Calculated properties

tetragonal Ca₄LaSe₅ in I4/mmm, no. 139 by r2SCAN+rVV10 → EFG Vzz (La) 3.10 ×10²¹ V/m², lanthanum electric field gradient (EFG) asymmetry parameter 0.00, La quadrupolar coupling magnitude 15.4 MHz, highest ν_NQR(La) 3.31 MHz
Rh2PtInB in P4/mmm by DFT (r2SCAN) → real part of the dielectric constant at a wavelength of 633 nm 4.0, imaginary part of the dielectric constant at a wavelength of 633 nm 30
monoclinic Sn₁₅Os₃O₁₄ in Cm, no. 8 by r2SCAN shifted to the HSE06 gap → long-wavelength refractive index 2.60, ion-clamped dielectric constant 6.75, real refractive index (589 nm) 2.82, Δn(λ → ∞) 0.076, birefringence Δn at 589 nm 0.117, direct absorption onset at α = 1 μm⁻¹ 2.71 eV
Sc10Ge4N3 in I4/mmm by DFT (r2SCAN) → mean Bader charge on scandium atoms 1.51 e, mean Bader charge on germanium atoms -2.24 e, mean Bader charge on nitrogen atoms -2.05 e
orthorhombic Ca₃Cu₃Zn in Cmcm, no. 63 by DFT (r2SCAN) → average Bader volume of Ca 15.8 Å^3, average Bader volume of Cu 26.1 Å^3, average Bader volume of Zn 24.8 Å^3
tetragonal Hf₃Mo₂Au in P4/mmm, no. 123 by DFT (r2SCAN) → imaginary part of the dielectric constant due to interband transitions at 0.5 eV 84, imaginary part of the dielectric constant due to interband transitions at 0.75 eV 61, imaginary part of the dielectric constant due to interband transitions at 1 eV 49, imaginary part of the dielectric constant due to interband transitions at 1.25 eV 33, imaginary part of the dielectric constant due to interband transitions at 1.5 eV 23, imaginary part of the dielectric constant due to interband transitions at 2 eV 14
hexagonal Hf₄GePN₂ in P-6m2, no. 187 by DFT (r2SCAN) → ħω_p 4.66 eV, root-mean-square Fermi velocity 7.21 ×10⁵ m/s, interconnect figure of merit ρλ 16.7 ×10⁻¹⁶ Ω m², minimum plasma energy ħω_p 3.27 eV, max. plasma freq. 5.22 eV, ρλ product along the best axis 13.2 ×10⁻¹⁶ Ω m²
KMn(SeO4)2 in P-1 by DFT (r2SCAN) → modulus of elasticity in shear 21.8 GPa, elastic modulus (E) 53.5 GPa, Poisson's ratio 0.23, calculated density 3.56 g/cm³, bulk modulus 26.6 GPa, universal anisotropy factor AU 1.2